Simulation summary

At the r2SCAN+rVV10 with HSE06 band edges level, Er on B's site in h-BN (space group P63/mmc) (with the pure elements as reservoirs) (remark: not converged with the cell's size; the guest's 4f shell is frozen; not checked against measurements) shows a defect formation energy at mid-gap of 3.26 eV and a favored charge state for the Fermi level at the gap center of 0.00 e.
At the rev-vdW-DF2 with HSE06 band edges level, substitutional carbon on the scandium site (C_Sc) in bixbyite Sc2O3 (Wyckoff position 24d, 6 O neighbors, mean distance 2.12 Å, chemical potentials referenced to the elemental phases (Δμ_i = 0)) (remark: not checked against measurements) shows a defect formation energy at mid-gap of 8.69 eV and a favored charge state for the Fermi level at the gap center of 1 e.
At the HSE06 level, substitutional zinc on the copper site (Zn_Cu) in cuprite (Cu2O) (μ_i = μ_i(pure element) for every species) (remark: not checked against measurements) shows a defect formation energy at mid-gap of 0.31 eV, a favored charge state for the Fermi level at the gap center of 1 e, an E_form at the VBM (q = +1) of -0.70 eV, an E_form at the VBM (q = 0) of 0.67 eV and an E_form at the VBM (q = -1) of 2.59 eV.
According to HSE06, W on Sc's site in ScAl7N8 (space group Cm) (an ordered alloy, with the pure elements as reservoirs) (remark: a hybrid suits this metal reservoir poorly; not checked against measurements) has a defect formation energy at mid-gap of 4.90 eV, a favored charge state for the Fermi level at the gap center of 1 e, an E_form at the VBM (q = +3) of -2.31 eV, an E_form at the VBM (q = +2) of -0.35 eV, an E_form at the VBM (q = +1) of 2.21 eV and an E_form at the VBM (q = 0) of 6.37 eV.
According to HSE06, a sodium interstitial defect (Na_i) in hexagonal MoSi2 (μ_i = μ_i(pure element) for every species) (remark: an unsure finite-size correction; a lower state may be missing; not checked against measurements) has a defect formation energy at mid-gap of 8.66 eV, a favored charge state for the Fermi level at the gap center of 0.00 e, an E_form at the VBM (q = +1) of 8.44 eV and an E_form at the VBM (q = 0) of 8.66 eV.
At the rev-vdW-DF2 with HSE06 band edges level, Si on Hf's site in 1T-HfS2 (space group P-3m1) (with the pure elements as reservoirs) (remark: not checked against measurements) shows a defect formation energy at mid-gap of 3.93 eV and a favored charge state for the Fermi level at the gap center of 0.00 e.
According to rev-vdW-DF2 with HSE06 band edges, interstitial Co in FeSi-type RuSi (space group P213) (with the pure elements as reservoirs) (remark: an unsure finite-size correction; a lower state may be missing; not checked against measurements) has a defect formation energy at mid-gap of 3.19 eV and a favored charge state for the Fermi level at the gap center of 0.00 e.
At the r2SCAN+rVV10 with HSE06 band edges level, substitutional phosphorus on the molybdenum site (P_Mo) in 2H-MoSe2 (μ_i = μ_i(pure element) for every species) (remark: not checked against measurements) shows a defect formation energy at mid-gap of 4.40 eV and a favored charge state for the Fermi level at the gap center of -1 e.
At the r2SCAN with HSE06 band edges level, a substitutional lanthanum impurity (La_C) in diamond (C) (μ_i = μ_i(pure element) for every species) (remark: not converged with the cell's size; not checked against measurements) shows a defect formation energy at mid-gap of 20.70 eV and a favored charge state for the Fermi level at the gap center of 0.00 e.
According to rev-vdW-DF2 with HSE06 band edges, substitutional silicon on the zirconium site (Si_Zr) in ordered Hf0.5Zr0.5O2 (space group P-1) (chemically ordered alloy, elemental reservoirs (Δμ_i = 0 for all species)) (remark: not checked against measurements) has a defect formation energy at mid-gap of 4.53 eV and a favored charge state for the Fermi level at the gap center of 0.00 e.
At the rev-vdW-DF2 with HSE06 band edges level, substitutional cadmium on the bismuth site (Cd_Bi) in orthorhombic SrBi2Ta2O9 (space group Cmc2_1) (μ_i = μ_i(pure element) for every species) (remark: not checked against measurements) shows a defect formation energy at mid-gap of 1.37 eV and a favored charge state for the Fermi level at the gap center of -1 e.
At the HSE06 level, substitutional phosphorus on the hafnium site (P_Hf) in m-HfO2 (μ_i = μ_i(pure element) for every species) (remark: a hybrid suits this metal reservoir poorly; not checked against measurements) shows a defect formation energy at mid-gap of 6.64 eV, a favored charge state for the Fermi level at the gap center of 1 e, an E_form at the VBM (q = +1) of 3.80 eV and an E_form at the VBM (q = -1) of 10.16 eV.
At the rev-vdW-DF2 with HSE06 band edges level, substitutional vanadium on the aluminum site in Al7BN8 (space group Cm) (ordered alloy, 4b site with 4 N nearest neighbors at an average distance of 1.90 Å, chemical potentials set to those of the pure elements) (remark: not checked against measurements) shows a defect formation energy at mid-gap of 2.07 eV and a favored charge state for the Fermi level at the gap center of 1 e.
At the r2SCAN+rVV10 with HSE06 band edges level, a tungsten interstitial defect (W_i) in zinc blende ZnTe (growth conditions chosen to minimise the dopant's formation energy, W chemical potential 0 eV referenced to the element) (remark: a lower state may be missing; not checked against measurements) shows a defect formation energy at mid-gap of 5.45 eV.
At the r2SCAN+rVV10 with HSE06 band edges level, substitutional gallium on the antimony site (Ga_Sb) in rhombohedral Sb2Te3 (μ_i = μ_i(pure element) for every species) (remark: an unsure finite-size correction; not checked against measurements) shows a defect formation energy at mid-gap of -0.11 eV and a favored charge state for the Fermi level at the gap center of -2 e.
At the HSE06 level, interstitial As in 2H-MoS2 (space group P63/mmc) (with the pure elements as reservoirs) (remark: a lower state may be missing; not checked against measurements) shows a defect formation energy at mid-gap of 4.38 eV, a favored charge state for the Fermi level at the gap center of -1 e, an E_form at the VBM (q = +3) of 3.61 eV, an E_form at the VBM (q = +2) of 3.63 eV, an E_form at the VBM (q = +1) of 4.06 eV and an E_form at the VBM (q = -1) of 5.11 eV.
At the HSE06 level, substitutional phosphorus on the silicon site (P_Si) in α-Si3N4 (space group P31c) (6c Wyckoff site, 4 N neighbors at an average of 1.73 Å, chemical potentials referenced to the elemental phases (Δμ_i = 0)) (remark: not checked against measurements) shows a defect formation energy at mid-gap of 2.95 eV, a favored charge state for the Fermi level at the gap center of 1 e, an E_form at the VBM (q = +1) of -0.12 eV and an E_form at the VBM (q = -1) of 8.39 eV.
According to rev-vdW-DF2 with HSE06 band edges, substitutional indium on the boron site (In_B) in zinc blende BAs (μ_i = μ_i(pure element) for every species) (remark: not converged with the cell's size; not checked against measurements) has a defect formation energy at mid-gap of 3.24 eV and a favored charge state for the Fermi level at the gap center of 0.00 e.
At the rev-vdW-DF2 with HSE06 band edges level, a nitrogen interstitial defect (N_i) in ordered InAs0.25P0.75 (space group P-43m) (chemically ordered alloy, elemental reservoirs (Δμ_i = 0 for all species)) (remark: a lower state may be missing; not checked against measurements) shows a defect formation energy at mid-gap of 2.33 eV and a favored charge state for the Fermi level at the gap center of 0.00 e.
According to rev-vdW-DF2 with HSE06 band edges, Hf on Al's site in CuAu-ordered GaAlAs2 (space group P-4m2) (an ordered alloy, with the pure elements as reservoirs) (remark: not checked against measurements) has a defect formation energy at mid-gap of 1.18 eV and a favored charge state for the Fermi level at the gap center of 1 e.
At the rev-vdW-DF2 with HSE06 band edges level, substitutional calcium on the aluminum site (Ca_Al) in zinc blende AlAs (μ_i = μ_i(pure element) for every species) (remark: not checked against measurements) shows a defect formation energy at mid-gap of 0.69 eV and a favored charge state for the Fermi level at the gap center of -1 e.
According to HSE06, substitutional chlorine on the oxygen site (Cl_O) in YAG (Y3Al5O12) (μ_i = μ_i(pure element) for every species) (remark: a lower state may be missing; not checked against measurements) has a defect formation energy at mid-gap of 3.79 eV, a favored charge state for the Fermi level at the gap center of 1 e, an E_form at the VBM (q = +1) of 0.64 eV, an E_form at the VBM (q = 0) of 6.59 eV and an E_form at the VBM (q = -1) of 12.66 eV.
At the r2SCAN with HSE06 band edges level, an argon interstitial defect (Ar_i) in alpha-Al2O3 (μ_i = μ_i(pure element) for every species) (remark: a lower state may be missing; not checked against measurements) shows a defect formation energy at mid-gap of 12.70 eV and a favored charge state for the Fermi level at the gap center of 0.00 e.
At the HSE06 level, substitutional nitrogen on the tellurium site (N_Te) in 2H-MoTe2 (μ_i = μ_i(pure element) for every species) (remark: not checked against measurements) shows a defect formation energy at mid-gap of 1.24 eV, a favored charge state for the Fermi level at the gap center of -1 e, an E_form at the VBM (q = 0) of 1.30 eV and an E_form at the VBM (q = -1) of 1.85 eV.
According to r2SCAN with HSE06 band edges, substitutional hydrogen on the carbon site (H_C) in 4H-SiC (space group P6_3mc) (at the 2a Wyckoff position, CN = 4 (Si), d_avg = 1.89 Å, Δμ_i = 0 for all exchanged species, referenced to the pure elements) (remark: not checked against measurements) has a defect formation energy at mid-gap of 4.44 eV and a favored charge state for the Fermi level at the gap center of 1 e.
At the rev-vdW-DF2 with HSE06 band edges level, a tungsten interstitial defect (W_i) in hexagonal CdS (μ_i = μ_i(pure element) for every species) (remark: a lower state may be missing; an unsure finite-size correction; not checked against measurements) shows a defect formation energy at mid-gap of 4.14 eV and a favored charge state for the Fermi level at the gap center of 3 e.
At the rev-vdW-DF2 with HSE06 band edges level, a copper interstitial defect (Cu_i) in wurtzite ZnO (μ_i = μ_i(pure element) for every species) (remark: a lower state may be missing; not checked against measurements) shows a defect formation energy at mid-gap of 1.94 eV and a favored charge state for the Fermi level at the gap center of 1 e.
According to rev-vdW-DF2 with HSE06 band edges, substitutional chlorine on the oxygen site (Cl_O) in ζ-Nb2O5 (occupying 8f with 2 Nb neighbours averaging 1.94 Å, pure elements as chemical-potential references) (remark: not converged with the cell's size; not checked against measurements) has a defect formation energy at mid-gap of 1.59 eV and a favored charge state for the Fermi level at the gap center of 1 e.
At the HSE06 level, Ir on Ge's site in diamond-cubic Ge (space group Fd-3m) (with the pure elements as reservoirs) (remark: an unsure finite-size correction; a hybrid suits this metal reservoir poorly; not checked against measurements) shows a defect formation energy at mid-gap of 0.92 eV, a favored charge state for the Fermi level at the gap center of 0.00 e, an E_form at the VBM (q = +1) of 0.80 eV, an E_form at the VBM (q = 0) of 0.92 eV and an E_form at the VBM (q = -1) of 1.32 eV.
At the r2SCAN with HSE06 band edges level, a sodium interstitial defect (Na_i) in rhombohedral YOF (μ_i = μ_i(pure element) for every species) (remark: a lower state may be missing; not checked against measurements) shows a defect formation energy at mid-gap of 0.19 eV and a favored charge state for the Fermi level at the gap center of 1 e.
At the HSE06 level, Sb on Y's site in cubic Y2O3 (space group Ia-3) (on the 8a site with 6 O neighbours at a mean 2.28 Å, with the pure elements as reservoirs) (remark: a hybrid suits this metal reservoir poorly; not checked against measurements) shows a defect formation energy at mid-gap of 6.50 eV, a favored charge state for the Fermi level at the gap center of 2 e, an E_form at the VBM (q = +2) of 0.84 eV, an E_form at the VBM (q = 0) of 7.10 eV and an E_form at the VBM (q = -2) of 16.29 eV.
At the r2SCAN with HSE06 band edges level, a sodium interstitial defect (Na_i) in α-GaN (μ_i = μ_i(pure element) for every species) (remark: a lower state may be missing; not checked against measurements) shows a defect formation energy at mid-gap of 2.85 eV and a favored charge state for the Fermi level at the gap center of 1 e.